* transition state 2 in the aqueous-phase scission of the Y-O bond of YF<sub>2</sub>(H<sub>2</sub>O)-OY(OH)<sub>2</sub>(H<sub>2</sub>O), a cluster model of Y<sub>2</sub>O<sub>3</sub>, by intact-O-O H<sub>2</sub>O<sub>2</sub>, 3 further explicit waters, etchant at 1 mol/L, a path on which the metal first binds the new group; at this point: H transfer: ωB97M-V/SMD//B3LYP-D4 Wiberg index of the scissile Y–O bond to the leaving group 0.41, intrinsic atomic orbital (IAO) charge on the Y center 1.47 e, IAO partial charge of the leaving oxygen atom -0.85 e
* third transition state for Y–O bond cleavage in YF<sub>2</sub>(H<sub>2</sub>O)-OY(OH)<sub>2</sub>(H<sub>2</sub>O) (Y<sub>2</sub>O<sub>3</sub> cluster model) by H<sub>3</sub>PO<sub>4</sub> in water, 3 further explicit waters, etchant at 1 mol/L, a path on which the metal first binds the new group; at this point: Y-O breaks: ωB97M-V/SMD//B3LYP-D4 Wiberg index of the scissile Y–O bond to the leaving group 0.09, intrinsic atomic orbital (IAO) charge on the Y center 1.48 e, IAO partial charge of the leaving oxygen atom -0.84 e